DFT results

When a Fe atom occupying a vanadium lattice site (Fe<sub>V</sub>) in SrV<sub>2</sub>O<sub>5</sub> [Pmmn] (site fraction 1/8) is calculated with LDA+U (remark: doubtful: the moment doesn't fit the electron count, so bands are partly filled on this k-mesh), the calculated largest E<sub>g</sub> near the Fermi energy is 0.876 eV and the calculated ε(lowest unoccupied) − ε(highest occupied) is 0.000 eV.
When RbKSb2S4 [C2] is calculated with HSE06, the calculated largest E<sub>g</sub> near the Fermi energy is 2.270 eV and the calculated ε(lowest unoccupied) − ε(highest occupied) is 2.270 eV.
We ran r2SCAN0 on neutral P on the Sb site (P<sub>Sb</sub>) in Ga<sub>8</sub>P<sub>5</sub>Sb<sub>3</sub> [R3] (supercell size: 32 atoms) and found that its calculated largest E<sub>g</sub> near the Fermi energy is 0.954 eV and its calculated ε(lowest unoccupied) − ε(highest occupied) is 0.954 eV.
When KNaTiF<sub>6</sub> [P312] is calculated with HSE12, the calculated largest E<sub>g</sub> near the Fermi energy is 7.951 eV and the calculated ε(lowest unoccupied) − ε(highest occupied) is 7.951 eV.
When a neutral missing N atom (V<sub>N</sub>) (site 3 of 8) in InGa<sub>6</sub>AlN<sub>8</sub> [P3m1] (supercell size: 48 atoms) is calculated with HSE06 (remark: doubtful: the moment doesn't fit the electron count, so bands are partly filled on this k-mesh), the calculated largest E<sub>g</sub> near the Fermi energy is 1.490 eV, the calculated ε(lowest unoccupied) − ε(highest occupied) is 0.000 eV, the total spin magnetic moment of the cell is 0.500 μB and the maximum spin magnetic moment on a single atom is 0.063 μB.
We ran HSE06+D3(BJ) on an As atom occupying a Se lattice site (As<sub>Se</sub>) (site 3 of 4) in InGa<sub>7</sub>Se<sub>4</sub>S<sub>4</sub> [Pm] (site fraction 1/8) and found that its calculated largest E<sub>g</sub> near the Fermi energy is 1.606 eV and its calculated ε(lowest unoccupied) − ε(highest occupied) is 0.000 eV.
When Ba<sub>2</sub>CdSb<sub>2</sub> [Ibam] is calculated with PBEsol+D3(BJ), the calculated largest E<sub>g</sub> near the Fermi energy is 0.282 eV and the calculated ε(lowest unoccupied) − ε(highest occupied) is 0.282 eV.
We ran PBEsol on an As atom occupying an O lattice site (As<sub>O</sub>) (next to 2 Nb) in R-Nb<sub>2</sub>O<sub>5</sub> (site fraction 1/30) (remark: doubtful) and found that its calculated largest E<sub>g</sub> near the Fermi energy is 0.847 eV. In the lab, undoped Nb2O5 (U3O8 type) shows a band gap of 3.3 eV.